Calculated properties

1. Mo8FeW [P-1]: DFT-HSE06 (remark: not the ground state) magnetic moment 0.33 μB/atom
2. tetragonal Pb2Fe2OS2F2 [I4/mmm], biaxial ε_∥ = -2%, (001) plane: BEEF-vdW magnetic moment 0.87 μB/atom
3. tetragonal MnCoSe2 [P-4m2]: DFT-HSE06 (remark: doubtful) magnetic moment 0.50 μB/atom
4. CrB-type YCo [Cmcm]: DFT-PBEsol magnetic moment 0.28 μB/atom; vs observed: YCo (amorphous): saturation moment per atom 0.3 μB (film, 4.2 K)
5. cubic Cs2CuPbF6 [Fm-3m], using the Cs2AgPbF6 cell parameters: TM (remark: doubtful: the cell isn't fully relaxed) magnetic moment 0.10 μB/atom
6. cubic MoNiCuAl [F-43m]: MS2 magnetic moment 0.28 μB/atom
7. rhombohedral SrRhF6 [R-3]: DFT-HSE06 (remark: doubtful: it relaxed to a cell whose proportions differ from the given one's by over 8%) magnetic moment 0.12 μB/atom
8. rhombohedral CaReF6 [R-3], biaxial ε_∥ = -2%, (11-20) plane: DFT (LDA) magnetic moment 0.38 μB/atom
9. cubic Mn2CoAl [F-43m]: DFT-HSE06 (remark: doubtful: the run may have ended in a false, metastable or unconverged electronic or spin state) magnetic moment 2.02 μB/atom; vs observed: saturation moment per atom 0.487 μB (inverse Heusler, arc-melted)
10. Ti3MnFe2 [P4/mmm], at 8 GPa: DFT (LDA) magnetic moment 0.00 μB/atom
11. monoclinic Au2CrInO4 [C2/m]: DFT-r2SCAN (remark: not the ground state) magnetic moment 0.00 μB/atom
12. TaMoS3Te [P3m1]: LDA (VWN) magnetic moment 0.00 μB/atom